DFT results

Formula	System	Functional	Remark	²⁵Mg quadrupolar coupling constant C_Q [MHz]	Atomic spin population (Voronoi partitioning) [electrons]
alpha-gallium(III) nitride	substitutional Zn on the Ga site paired with substitutional Mg on the Ga site, charge 0, spin 1, about Cs symmetry, nucleus: Mg with 4 N at 2.02 to 2.09 Å, part of the defect, 2.09 Å from the atom with the most spin	PBEsol on HSE06 geometries	probably depends on the cell's size; not a gapped ground state in this method	5.86	0.012